Simulation summary

isolated TiO2(101) slab of 6 cation layers cleaved from bulk anatase (I41/amd), unpassivated slab, 2×1 in-plane supercell, 1 Y in place of Ti and 1 H interstitial per 39 Å², dopants in the outermost cation plane; r2SCAN+rVV10 (remark: not checked against measurements); effective coordination number averaged over Y sites: 5.0; average nearest-neighbor bond length of Y: 2.165 Å; mean QTAIM charge of Y: 2.25 e; shortest interatomic distance between Y and H: 2.97 Å; bond-vector change averaged over bonds far from the dopants: 0.01 Å